Within HSE06, a potassium tribromide(110) slab (space group P-1, #2) (10.9 Å thin film) is found to have an IP of 7.16 eV.
an YBiO4(001) slab (space group P2/c, #13) (10.9 Å thin film) was studied in LDA, where its IP equals 7.55 eV.
Within LDA, the (110) surface of Al2GeSe (space group I-42d) (8.1 Å film) is found to have an IP of 5.16 eV.
An ultrathin sheet of platinum diselenide (space group R-3m, #166) (2 monolayers) was studied in v2-sregTM, where its IP equals 5.46 eV.
Within vdW-DF-cx, a BaWN3(010) slab (space group C2/m, #12) (5.8 Å thin film) is found to have an IP of 2.33 eV.
an ordered Sn0.5Ge0.5(100) slab (space group P2_1, #4) (slab thickness 12.6 Å, H-passivated) was studied in HISS, where its IP equals 5.21 eV.
Within r²SCAN-L, a sheet of Cu2CrSe4 (space group P-42m) (2 layers) is found to have an IP of 4.98 eV.
an orthorhombic silver indium selenide(010) slab (17.1 Å thin film) was studied in TASK, where its IP equals 5.71 eV.
An ultrathin sheet of SrPb2O2Cl2 (space group C2/m, #12) (1L) was studied in r²SCAN+rVV10, where its IP equals 6.40 eV.
Within PBEsol, an α-uranium(VI) oxide(10-10) slab (space group P-3m1, #164) (19.5 Å thin film) is found to have an IP of 7.39 eV.
Within HISS, the (010) surface of BaCoO3 (space group Cmcm) (9.6 Å film) is found to have an IP of 5.24 eV.
a Ba4SbTe2Br(100) slab (space group I4/mmm, #139) (10.3 Å thin film) was studied in HISS, where its IP equals 3.56 eV.